We ran r²SCAN+SOC on the (100) face of AuAg₂ intermetallic (Immm) (7.1 Å film) (remark: doubtful: it includes the strain energy of another functional's geometry) and found that its surface energy σ is 1.13 J/m2.
When the (110) face of Sc₄Ru₃Si (scandium ruthenium silicide) (P4/mmm) (9.1 Å film) is calculated with optB88-vdW (remark: doubtful: it includes the strain energy of another functional's geometry), the surface energy σ is 1.90 J/m2.
When the (100) face of LaAgO (lanthanum silver oxide) (P4/nmm) (8.0 Å film) is calculated with MS0 (remark: doubtful: it includes the strain energy of another functional's geometry), the surface energy σ is 0.65 J/m2.
When an ordered Mg₀.₂₅Zn₀.₇₅S(010) slab (Cm) (9.6 Å film) is calculated with GGA-PBEsol, the surface energy σ is 0.49 J/m2.
When the (11-20) face of ZrPdAg intermetallic (P6₃/mmc) (9.4 Å film) is calculated with r²SCAN+D3(BJ)+SOC (remark: doubtful: it includes the strain energy of another functional's geometry), the surface energy σ is 1.84 J/m2.
We ran HSE on the (001) surface of WAlO4 (P21/c) (10.0 Å film) (remark: doubtful: it includes the strain energy of another functional's geometry) and found that its surface energy σ is 1.22 J/m2.
We ran GGA-PBEsol on the (110) face of Pd₈In intermetallic (I4/mmm) (17.6 Å film) and found that its surface energy σ is 1.88 J/m2.
We ran r²SCAN-L on the (001) face of Ti₅NbRu₆ intermetallic (Immm) (19.5 Å film) (remark: doubtful: it includes the strain energy of another functional's geometry) and found that its surface energy σ is 2.48 J/m2.
We ran WC on the (110) surface of TaNbWRu (F-43m) (4.5 Å film) (remark: doubtful: it includes the strain energy of another functional's geometry) and found that its surface energy σ is 2.95 J/m2.
We ran PET-OMat-S (machine-learned potential) on the (100) surface of ZrCoSi (Pnma) (9.6 Å film) and found that its surface energy σ is 2.17 J/m2.
When the (101) face of HfPt₂ intermetallic (I4/mmm) (12.7 Å film) is calculated with optB88-vdW (remark: doubtful: it includes the strain energy of another functional's geometry), the surface energy σ is 2.13 J/m2.
We ran r²SCAN+rVV10 on the (10-10) face of Y₃CoAl₃Sn₂ intermetallic (P-62m) (12.4 Å film) and found that its surface energy σ is 1.25 J/m2.
We ran r²SCAN on a Rb₂HgGeSe₄(001) slab (I-42m) (6.9 Å film) and found that its surface energy σ is 0.58 J/m2.
When a barium chromate(110) slab (I4₁/amd) (5.6 Å film) is calculated with SCAN+rVV10 (remark: doubtful: it includes the strain energy of another functional's geometry), the surface energy σ is 0.46 J/m2.
When an ordered MgSe₀.₈Te₀.₂(100) slab (I-4m2) (6.4 Å film) is calculated with GGA-PBEsol, the surface energy σ is 0.49 J/m2.
When the (100) face of AgHg₂AlSe₄ (silver mercury aluminum selenide) (I-42m) (15.0 Å film) is calculated with r²SCAN, the surface energy σ is 0.32 J/m2.
When an ordered CdSe₀.₅Te₀.₅(010) slab (Cm) (11.1 Å film) is calculated with MS-B86bl (remark: doubtful: it includes the strain energy of another functional's geometry), the surface energy σ is 0.14 J/m2.
When a B20 PdGa(001) slab (12.2 Å film) is calculated with HSE (remark: doubtful: it includes the strain energy of another functional's geometry), the surface energy σ is 1.16 J/m2.
When a scheelite-type lithium scandium tetrafluoride(001) slab (5.0 Å film) is calculated with HSE, the surface energy σ is 0.33 J/m2.
We ran r²SCAN on a LaBiO₂Se(110) slab (P2₁/m) (10.3 Å film) and found that its surface energy σ is 0.58 J/m2.
When the (101) surface of Sr2Pd (I4/mcm) (7.6 Å film) is calculated with PET-OMAD-S (machine-learned potential) (remark: doubtful: the cell's symmetry or starting geometry may have kept it from a lower structure), the surface energy σ is 0.42 J/m2.
When the (100) face of SrNiGa₃ intermetallic (I4mm) (8.5 Å film) is calculated with HSE12s (remark: doubtful: it includes the strain energy of another functional's geometry), the surface energy σ is 0.95 J/m2.
When the (010) surface of Ag2CdSiS3Se (Cm) (3.9 Å film) is calculated with WC (remark: doubtful: it includes the strain energy of another functional's geometry), the surface energy σ is 0.44 J/m2.
We ran GGA-PBEsol on a La₅NS₄(11-20) slab (R-3m) (6.0 Å film) and found that its surface energy σ is 1.14 J/m2.
We ran MACE-MPA-0 (machine-learned potential) on the (010) face of Sc₂AgGa₂ intermetallic (C2/m) (8.5 Å film) and found that its surface energy σ is 1.24 J/m2.
We ran LDA on the (100) surface of La2NiAl4Ge2 (I4/mmm) (8.5 Å film) (remark: doubtful: it includes the strain energy of another functional's geometry) and found that its surface energy σ is 1.27 J/m2.
When the (100) face of V₄WRu intermetallic (Cmmm) (8.4 Å film) is calculated with r²SCAN+SOC, the surface energy σ is 3.08 J/m2.
When the (001) face of MoIrAl intermetallic (Imma) (11.2 Å film) is calculated with r²SCAN+SOC, the surface energy σ is 2.09 J/m2.
When the (10-10) face of TaWGe (tantalum tungsten germanide) (P-62m) (12.2 Å film) is calculated with HSE (remark: doubtful: it includes the strain energy of another functional's geometry), the surface energy σ is 2.67 J/m2.
When the (010) face of TiCo₆Al₅ intermetallic (Cmmm) (12.0 Å film) is calculated with LDA (remark: doubtful: it includes the strain energy of another functional's geometry), the surface energy σ is 2.34 J/m2.
When a Ba₂SiO₂S₂(010) slab (P2₁/m) (6.1 Å film) is calculated with r²SCAN+D4, the surface energy σ is 0.56 J/m2.
When the (110) surface of AlBiS2 (P2/c) (9.6 Å film) is calculated with GGA-PBEsol, the surface energy σ is 0.64 J/m2.